Formula	Space group	Case	Functional	Remark	Result
ordered Sn0.25Ge0.75Te	Cm	-	GGA-PBEsol	-	E_form -0.14 eV atom⁻¹
BiSbSe2Te	R3m	two-dimensional (2D) nanosheet, 1 ML	r²SCAN+D3(BJ)	-	energy of cleavage 0.33 J m⁻²
TaTe2	-	two-dimensional (2D) nanosheet	r2SCAN meta-GGA	-	work function φ 4.48 eV
Co2Ni	P-3m1	(0001) slab, slab thickness = 6.0 Å	MEAM (force field)	-	surface energy γ 1.73 J m⁻²
BiSbTe3	-	neutral Bi-on-Te antisite (BiTe) (next to 1 Bi and 2 Sb) in a sheet, relative to the pure elements, supercell of 20 atoms	MACE-MPA-0+D3(BJ) (machine-learned potential)	-	formation energy E_f 0.59 eV
ordered In0.8Al0.2P0.8Sb0.2	I-4	(100) slab, slab thickness = 4.7 Å	GGA-PBEsol	-	work function φ 4.25 eV
Si3GeSn2	Imm2	(100) slab, 4.1-Å-thick slab passivated with hydrogen	revPBE	doubtful: it includes the strain energy of another functional's geometry	surface formation energy with respect to the bulk and H2 molecules 0.250 J m⁻²
ordered W0.5Mo0.5	Cmmm	(100) slab, slab thickness = 6.3 Å	GGA-PBE	doubtful: it includes the strain energy of another functional's geometry	surface energy γ 3.81 J m⁻²